First-principles data

Crystal; Space group; Case; Functional; Remark; E_vac − E_VBM [eV]
W₂Mo₃S₉Se; Cm; 2D form, 2 layers; DFT-LDA; doubtful; 5.44